polar orthorhombic (Pca21) ZrO₂ with Lu on 6.25% of the cation sites and Ta on 6.25% of the cation sites (stress-free cell, one SQS of composition Zr₂₈Lu₂Ta₂O₆₄, uniform +P to -P reversal, polar ↔ spacer layers) was studied in HSE06 on r²SCAN+rVV10 geometries (remark: the band's highest image may be no saddle; another path to the same state is lower), where its calculated band gap (at the transition state) equals 5.82 eV. Within PBEsol, N segregated at the Σ5 (210)[001] symmetric tilt grain boundary in bcc W (one segregated atom for every 0.90 nm² of boundary) (remark: only its sign in r2SCAN was checked against measurements) is found to have a Rice-Wang change in the work of separation per solute atom (negative if embrittling) (solute left where the cleavage finds it) of -0.74 eV. Within r2SCAN, one F atom replacing one O atom in amorphous In-Ga-Zn oxide (In:Ga:Zn atomic ratio 1:3:6) (charge +1, as a fluoride ion, with F bonded to Ga at 1.86 Å, Ga at 2.26 Å, Zn at 2.35 Å) (remark: a learned potential made the glass) is found to have a highest harmonic wavenumber of the defect's atoms, with the host held of 475 cm-1 and a Bader charge of that F of -0.80 e. Within PBEsol, atomic O_ads on the (111) face of Ni (nickel) (Fm3̄m, No. 225) (stepped (557) surface, unreconstructed, close-packed {100}-faceted steps, 12.0 Å terraces, O adsorbed every 7.3 Å along the step, coordinated to 2 step-edge Ni) is found to have a magnetic moment of O of 0.2 μB. Within r2SCAN, a Σ17 (410)/[001] symmetrical tilt boundary in FCC Rh is found to have a radius of the largest interstitial hole, to the nearest nucleus of 2.14 Å. Within r²SCAN+rVV10, one Ga atom on a free-standing GaSe monolayer missing one Se atom from its upper face (saddle-point geometry for through-sheet diffusion) is found to have a deformation energy of the sheet of 3.09 eV. Within r²SCAN+rVV10, the reaction [C4H4N]* + MoCl5 → Cl* + [C4H4N]MoCl4 at a full inhibitor layer of pyrrole (bound by pyrrole + OH* → C4H4N* + H2O; 2.7 per nm²), less one molecule per cell, on a-Al₂O₃ with a surface OH coverage of 7.2 per nm² (cell footprint 1.11 nm²) (remark: not checked against measurements; from a constrained structure, not a true saddle; one patch of a glass that a learned potential made; the slab has a lower form) is found to have a transition-state energy (relative to the separated reactants) of -0.99 eV and an activation barrier (from the adsorbed state) of 0.80 eV. Within r²SCAN with HSE06 band edges, interstitial C in cubic BAs (F-43m) (remark: a lower state may be missing) is found to have a transition level above valence band (+1/0) of 0.77 eV, a transition level below conduction band (+1/0) of 1.06 eV, a transition level above valence band (0/-1) of 1.08 eV and a transition level below conduction band (0/-1) of 0.75 eV. single Pd atom on freestanding 1T-TiS₂ monolayer with two S vacancies at nearest sites on opposite faces was studied in HSE06+rVV10 on r²SCAN+rVV10 geometries (remark: not checked against measurements; the empty opening is metastable; a trap on the path costs more to leave; assumes that the spin changes freely), where its barrier to pass through the sheet from where it lands equals 0.21 eV. Ga₃Pd₅ (Pbam, No. 55) (r²SCAN geometry, c < a < b setting) was studied in HSE06 + Boltzmann transport with a constant mean free path (remark: the same calculation in r2SCAN missed its lab check), where its apparent carrier density from the size of the mean Hall coefficient at 295 K equals 1.86 ×10²² cm⁻³ and its Hall mobility at 295 K per nm of mean free path equals 1.87 cm²/(V s). The O–vacancy complex in Nb (niobium) (Im3̄m, No. 229) (O neighboring 5 Nb, incl. vacancy formation, μ_O from H₂O with H₂ as product) was studied in r2SCAN (remark: not checked against measurements), where its solution energy (without zero-point energy) equals 0.25 eV and its solution energy (with zero-point energy) equals 0.02 eV. Within HSE06, interstitial nickel in GeAsSe (Pnna, No. 52) (remark: a lower state may be missing; this method missed its lab check on levels) is found to have a zero phonon line (hole capture at charge 0) of 1.49 eV and a relaxation energy (hole capture at charge 0) of 1.04 eV. GeTe (germanium telluride) (R3m, No. 160) (polar rhombohedral structure, in tension along [10-10], other stresses relaxed) was studied in r2SCAN, where its stiffness of the softest long-wavelength acoustic wave (at 2.1% tensile strain) equals 4.9 GPa. Within PBE0-D3(BJ)//ωB97X-D3(BJ), the gas-phase reaction e + Mo(CO)(PH₃) → PH₃⁺ + Mo(CO) + 2e (remark: not checked against measurements; a ground state's spin is unsure; the neutral has a lower form) is found to have a thermochemical threshold energy at 0 K of 10.87 eV. Within r²SCAN ΔSCF on r²SCAN+rVV10 geometries, a C atom (in C5H13O2Si; bonded to 3 H and C) of the adsorbed product of the step O-H* + Si(nPr)(OMe)3 → O-Si(nPr)(OMe)2* + MeOH on amorphous SiO2 with 4.1 OH per nm² (coverage 0.69 per nm²) (remark: its lab check passed, but had no case like this; one small patch, and a learned potential made the glass; the surface is metastable, as it has a lower form; the product may have lower forms) is found to have a core-level C 1s binding energy (from the vacuum level of the adsorbate-free surface, calibrated to one measured line) of 290.69 eV. Within HSE06 ΔSCF on r²SCAN geometries, an O atom (of a hydroxyl; neighbours Ga at 1.97 Å (which has 4 O), In at 2.24 Å (5 O), Zn at 2.31 Å (5 O); H at 0.966 Å; 0.97 Å from the defect) at interstitial H (charge +1; as a hydroxyl; nearest metals Ga at 2.4 Å, In at 2.6 Å, Zn at 2.8 Å, Ga at 3.2 Å and Zn at 3.3 Å) in low-density non-crystalline InGaZnO₄ (mass density 4.75 g/cm³) (remark: a learned potential made the glass; without the cell's charged background, about 0.2 eV higher per unit of positive charge) is found to have a core-level O 1s binding-energy shift (relative to its element's mean in the defect-free film) of 1.92 eV. An O atom (bonded to 2 In and 2 Zn at 1.94 to 2.20 Å) in a-InGaZnO (In:Ga:Zn = 5:1:6) (pristine, quenched model 2) was studied in HSE06 on r²SCAN geometries (remark: such values missed their lab check; a learned potential made the glass), where its quadrupole coupling C_Q of ¹⁷O equals -1.38 MHz. the polar Pca2₁ phase of Hf₀.₅Zr₀.₅O₂ with 6.25 cat.% Ce ((111)-oriented film, ε = +1% (biaxial), one Hf₁₅Zr₁₅Ce₂O₆₄ special quasirandom structure, monodomain, x1 along the long cell axis, x3 along P referenced to fluorite) was studied in r2SCAN (remark: not checked against measurements), where its elastic constant C44 equals 85 GPa, its elastic constant C55 equals 74 GPa and its elastic constant C66 equals 113 GPa. One HCl molecule in Si₂₂C₂₂O₃₃H₆₆ supercell representing low-k OSG (SiCOH) with one terminal methyl per Si (lowest-energy site in one cell, centered 1.41 Å from the nearest atom of the pristine glass, shortest contact H–O 1.78 Å) was studied in PBE0-D3(BJ) on r²SCAN+rVV10 geometries (remark: not checked against measurements; the glass is a bond-switching model), where its solution energy (from the free gas, negative if bound) equals -0.43 eV. Within r²SCAN+rVV10//rev-vdW-DF2, the reaction Al(C2H5)2(Cp)* → Al(C2H5)2* + (Cp)* on Al-terminated Al3Ti(110) (remark: this method puts whole depositions too far uphill) is found to have a reaction energy (each species adsorbed separately) of -0.45 eV. OH adsorbed on hydroxylated monoclinic HfO2(-111), with 2.3 terminal OH, 2.3 bridging OH and 2.3 H2O per nm² (0.76 intact molecules per nm²) was studied in r²SCAN+rVV10 (remark: not checked against measurements), where its adsorption energy (negative if bound) equals -1.47 eV. Within r²SCAN+rVV10 on rescaled r²SCAN geometries, C migration by the interstitial mechanism in Ni3Al (Pm-3m) (remark: not checked against measurements; run without spin, though r2SCAN would give the crystal moments) is found to have a migration barrier for diffusion in three dimensions (without zero-point energy) of 2.88 eV and a migration barrier for diffusion in three dimensions (with zero-point energy from r2SCAN) of 2.83 eV. a polar o-phase (Pca21) Hf₀.₅Zr₀.₅O₂ (011) film with 12 layers of metal ions and vacuum on both sides (polar axis along c, alternating Hf and Zr planes, 1 OH⁻ adsorbed on the positive surface and 1 H⁺ on the negative surface per 37 Å² cell) was studied in r²SCAN+rVV10 (remark: not checked against measurements), where its surface stress along the cell's 5.25 Å edge (positive if tensile) equals -0.02 N/m, its surface stress perpendicular to the cell's 5.25 Å edge (positive if tensile) equals 3.79 N/m and its magnitude of the shear surface stress along the cell's 5.25 Å edge equals 0.04 N/m. Within r2SCAN, substitutional Cl on the Rh site at the Σ3 (112)[11̄0] symmetric tilt grain boundary of CsCl-type RhAl (most stable solute configuration, Γ = 1/0.87 atoms/nm²) is found to have a shortest Cl-Rh distance from the solute of 2.30 Å, a shortest Cl-Al distance from the solute of 2.38 Å, a Bader charge of the Cl solute of -0.97 e and a Voronoi volume of the Cl solute of 14.9 Å³.